First-principles data

| crystal | space group | theory | remark | enthalpy of mixing ΔH_mix from the R3m end members InAlPAs and InGaPAs [meV per atom] |
|---|---|---|---|---|
| monoclinic Ga2AlIn3P3As3 | Cm | RPBE | doubtful: it includes the strain energy of another functional's geometry | 1.857 |